Computed values

Q: What does PW91 give for Nb2CN (space group No. 156)?
A: The calculated bandgap is 0.0 eV.

In the lab, YTaO4 (phase not stated) at ambient pressure shows an optical gap of 5.0 eV (luminescence excitation spectrum).
Task: estimate the LDA result for YTaO4 (space group No. 115) (under an applied pressure of 4.5 GPa).
Answer: calculated bandgap 2.3 eV